{"formula": "the reaction NH3* + I* → NH2* + HI* on Mo(110) precovered with 6.2 I per nm²", "case": "1.12 nm² cell", "xc": "rev-vdW-DF2", "remark": "the barrier may be too high, as the path starts above the reactants' lowest state", "d(N–H) at the transition state for the bond being cleaved [Å]": 1.49, "dTS(H-I), forming bond [Å]": 1.81, "TS imaginary mode frequency with a frozen slab (absolute value) [1/cm]": 678, "net Bader charge of the adsorbate at the transition state [e]": -0.58, "ZPE difference between transition state and initial state [eV]": -0.19}
{"formula": "clean (111) surface of palladium", "case": "surface Pd atom (bonded to 9 Pd, and to O of the adsorbate; 0.1 Å above the adsorbate-free surface's top heavy atom) beside intact adsorbed acetic acid, coverage 0.95 per nm²", "xc": "r2SCAN+rVV10", "minimum Pd–Pd bond length [Å]": 2.77, "maximum bond distance r_max(Pd–Pd) [Å]": 2.81, "Pd(surface)-O(adsorbate) bond distance [Å]": 2.18}
{"formula": "gaseous Ni(CH3N(CH3)NH)Cp", "xc": "PBE0-D3(BJ)//ωB97X-D3(BJ)", "singlet–triplet gap (ET − ES) [kJ mol⁻¹]": 14.4}
{"formula": "rocksalt magnesium oxide", "case": "Pb atom occupying a Mg lattice site, charge 0, atom: O with 5 Mg at 1.95 to 2.16 Å and 1 Pb at 2.34 Å, 2.3 Å from the defect", "xc": "r2SCAN", "ground-state Bader charge of O [e]": -1.59, "Δq_Bader(O) relative to the pristine bulk [e]": 0.08}
{"formula": "dmap adsorbed on Al/Ni-terminated NiAl(110) precovered with 6.4 O per nm²", "case": "0.94 nm² cell, dmap: 1-dimethylamino-2-propoxide", "xc": "RPBE//rev-vdW-DF2", "remark": "the same calculation in rev-vdW-DF2 missed its lab check on clean surfaces; the search may have missed a lower arrangement of the layer", "energy of formation from CH4(g), H2O(g), NH3(g) and H2(g) [eV]": 5.08, "change in adsorption energy relative to the clean surface (positive = weaker binding) [eV]": -0.47}
{"formula": "amorphous ternary oxide containing indium and zinc in a mole ratio of 2 to 1", "case": "O atom (bonded to 3 In and 1 Zn; to 3 In and 2 Zn without the defect; 3.79 Å from the defect) at interstitial H (charge +1; as a hydroxyl; nearest metals In at 2.5 Å, In at 2.6 Å, Zn at 2.7 Å, In at 2.8 Å and Zn at 2.9 Å)", "xc": "LAK on r2SCAN geometries", "remark": "such values missed their lab check; a learned potential made the glass", "¹⁷O quadrupole coupling C_Q (eQV_zz/h) [MHz]": 1.77}
{"formula": "zincblende SiGe", "case": "Mn atom occupying a Si lattice site, an ordered alloy, charge 0, spin 3/2, about C3v symmetry, nucleus: Mn with 4 Ge at 2.45 to 2.51 Å, part of the defect and with the most spin", "xc": "HSE06", "remark": "transition-metal guests' couplings missed their lab check; may be spin-contaminated; sensitive to the k-mesh; the orbital term is left out, and may be large", "smallest-magnitude principal value of the ⁵⁵Mn hyperfine tensor [MHz]": -26.7, "⁵⁵Mn A-tensor principal component (middle by magnitude) [MHz]": -66.9, "largest-magnitude principal value of the ⁵⁵Mn hyperfine tensor [MHz]": -66.9, "core contribution to the isotropic hyperfine coupling A_iso(⁵⁵Mn) [MHz]": -348}
{"formula": "homogeneous gas-phase protolytic reaction between Si(CH3)4 and PH3 producing CH3Si(CH3)2PH2 and CH4", "xc": "PBE0-D3(BJ)//ωB97X-D3(BJ)", "reaction enthalpy ΔHr (298 K) [kJ mol⁻¹]": -28.3}